DFT results

formula	case	theory	remark	result
gas-phase reaction Al(NEtMe)3 → Al(NHMe)(NEtMe)2 + C2H4	-	r2SCAN-D4//PBE0-D3(BJ)	not checked against measurements	ΔH‡_298K for a single step 271.8 kJ mol⁻¹
the gas-phase ligand exchange MoO2I2 + SiH2Cl2 → MoH(O)2I + SiHCl2I	-	CCSD(T)//ωB97X-D3(BJ)	not checked against measurements; its basis overbinds saddles with such heavy atoms, so the barrier is probably too low	enthalpy of the singlet transition state relative to the separated reactants at 298 K 109.2 kJ mol⁻¹
the gas-phase protolysis SiH(CH3)3 + HCOOH → Si(CH3)3(OCHO) + H2	-	PBE0-D3(BJ)//ωB97X-D3(BJ)	the same calculation in ωB97M-V missed its lab check on activation energies	enthalpy of the singlet transition state relative to the separated reactants at 298 K 103.5 kJ mol⁻¹
gas-phase reaction WO2HF → WO2 + HF	-	CCSD(T)//PBE0-D3(BJ)	not checked against measurements; the saddle lies below the separated products	ΔH‡_298K for a single step 314.9 kJ mol⁻¹
gas-phase reaction InEt2(hmds) → InHEt(hmds) + C2H4	hmds: bis(trimethylsilyl)amido	ωB97M(2)//PBE0-D3(BJ)	not checked against measurements	ΔH‡_298K for a single step 178.0 kJ mol⁻¹
gas-phase reaction MoOCl4 + SiH(OSiH3)3 → MoH(O)Cl3 + SiCl(OSiH3)3	second reactant: a molecular model of a hydride; surface modeled: silica	ωB97M-V//ωB97X-D3(BJ)	not checked against measurements; part of the path wasn't followed, so the barrier may be higher	enthalpy of the singlet transition state relative to the separated reactants at 298 K 52.5 kJ mol⁻¹
gas-phase reaction AlCl2(NMe2) → AlHCl2 + MeN=CH2	-	CCSD(T)//PBE0-D3(BJ)	not checked against measurements; the saddle lies below the separated products	ΔH‡_298K for a single step 167.4 kJ mol⁻¹
gas-phase reaction HiPr-amd → CH3CH(CH3)NC(CH3)NC(CH3)CH3 + H2	HiPr-amd: N,N'-diisopropylacetamidine	optB88-vdW//PBE0-D3(BJ)	the same calculation in ωB97M-V missed its lab check on main-group barriers	activation enthalpy ΔH‡ at 298 K, one step 183.1 kJ mol⁻¹
SiH3CH3 + HCl → SiH3Cl + CH4 (gas-phase protonolysis)	-	r2SCAN-D4//ωB97X-D3(BJ)	the same calculation in ωB97M-V missed its lab check on activation energies	enthalpy of the singlet transition state relative to the separated reactants at 298 K 148.4 kJ mol⁻¹
gas-phase reaction AlH2Cp → AlH + CpH	-	CCSD(T)//PBE0-D3(BJ)	the same calculation in ωB97M-V missed its lab check on main-group barriers; a bond opens before this saddle, over an unknown barrier	activation enthalpy ΔH‡ at 298 K, one step 209.4 kJ mol⁻¹
the gas-phase reaction HfEt4 + NH3 → HfEt3(NH2) + C2H6	-	ωB97M-V//PBE0-D3(BJ)	not checked against measurements; the barrier from the reactants' complex may be much higher	one-step activation enthalpy at 298 K relative to the separated reactants 23.2 kJ mol⁻¹; single-step Gibbs energy of the transition state relative to separated reactants at 298 K and 1 bar 74 kJ mol⁻¹; single-step Gibbs energy of the transition state relative to separated reactants at 500 K and 1 bar 108 kJ mol⁻¹; single-step Gibbs energy of the transition state relative to separated reactants at 700 K and 1 bar 140 kJ mol⁻¹
gas-phase reaction SnH3(NCO) → SnH2 + HNCO	-	ωB97M(2)//PBE0-D3(BJ)	not checked against measurements	ΔH‡_298K for a single step 223.5 kJ mol⁻¹
gas-phase reaction SiHCl3 → SiCl2 + HCl	-	optB88-vdW//PBE0-D3(BJ)	the same calculation in ωB97M-V missed its lab check on main-group barriers	activation enthalpy ΔH‡ at 298 K, one step 244.0 kJ mol⁻¹
gas-phase reaction SiPh(OMe)3 + HF → SiF(OMe)3 + C6H6	-	PBE0-D3(BJ)	not checked against measurements; the barrier from the reactants' complex may be much higher	one-step activation enthalpy at 298 K relative to the separated reactants 110.5 kJ mol⁻¹; entropy change from separated reactants to the transition state of one step (298 K, 1 bar) -165 J/(mol K)
SiH3N(CH3)2 + HI → SiH2IN(CH3)2 + H2 (gas-phase protonolysis)	-	CCSD(T)//ωB97X-D3(BJ)	the same calculation in ωB97M-V missed its lab check on activation energies; its basis overbinds saddles with such heavy atoms, so the barrier is probably too low	enthalpy of the singlet transition state relative to the separated reactants at 298 K 110.3 kJ mol⁻¹
the gas-phase ligand exchange MoO2Cl2 + Al(CH3)3 → MoO2(CH3)Cl + Al(CH3)2Cl	-	ωB97M-V//ωB97X-D3(BJ)	not checked against measurements	enthalpy of the singlet transition state relative to the separated reactants at 298 K -34.8 kJ mol⁻¹
the gas-phase reaction Al(OtBu)3 + H2S → Al(OtBu)2(SH) + tBuOH	-	PBE0-D3(BJ)	not checked against measurements; the saddle lies below the separated products; the reactants first form a complex; the barrier from the reactants' complex may be much higher	one-step activation enthalpy at 298 K relative to the separated reactants -39.9 kJ mol⁻¹; entropy change from separated reactants to the transition state of one step (298 K, 1 bar) -154 J/(mol K)
gas-phase reaction MoCpMe(CO)3 + SiH4 → MoCpH(CO)3 + SiH3Me	-	ωB97M(2)//PBE0-D3(BJ)	not checked against measurements; oxidative addition wasn't searched	one-step activation enthalpy at 298 K relative to the separated reactants 204.6 kJ mol⁻¹
gas-phase reaction WF5 + SiH4 → WHF4 + SiH3F	-	PBE0-D3(BJ)	not checked against measurements	one-step activation enthalpy at 298 K relative to the separated reactants 32.1 kJ mol⁻¹; entropy change from separated reactants to the transition state of one step (298 K, 1 bar) -156 J/(mol K)
gas-phase insertion reaction of SiCl2 with GeCl4 giving GeCl3SiCl3	-	CCSD(T)//ωB97X-D3(BJ)	the same calculation in ωB97M-V missed its lab check on activation energies; its basis overbinds saddles with such heavy atoms, so the barrier is probably too low	enthalpy of the singlet transition state relative to the separated reactants at 298 K 41.7 kJ mol⁻¹
gas-phase reaction MoOF4 + NH3 → MoOF3(NH2) + HF	-	ωB97M(2)//PBE0-D3(BJ)	not checked against measurements; the barrier from the reactants' complex may be much higher	one-step activation enthalpy at 298 K relative to the separated reactants 75.7 kJ mol⁻¹
gas-phase reaction Y(EtCp)3 + NH3 → Y(EtCp)2(NH2) + EtCpH	-	ωB97M(2)//PBE0-D3(BJ)	not checked against measurements; the saddle lies below the separated products; the barrier from the reactants' complex may be much higher	one-step activation enthalpy at 298 K relative to the separated reactants 64.8 kJ mol⁻¹
oxidative addition reaction IrCl(CO)3 + HCl → IrHCl2(CO)3 in the gas phase	-	CCSD(T)//ωB97X-D3(BJ)	the same calculation in ωB97M-V missed its lab check on activation energies; its basis overbinds saddles with such heavy atoms, so the barrier is probably too low	enthalpy of the singlet transition state relative to the separated reactants at 298 K 84.8 kJ mol⁻¹
gas-phase reaction TeMe2 + NH3 → TeMe(NH2) + CH4	-	PBE0-D3(BJ)	not checked against measurements; the barrier from the reactants' complex may be much higher	one-step activation enthalpy at 298 K relative to the separated reactants 261.4 kJ mol⁻¹; entropy change from separated reactants to the transition state of one step (298 K, 1 bar) -146 J/(mol K)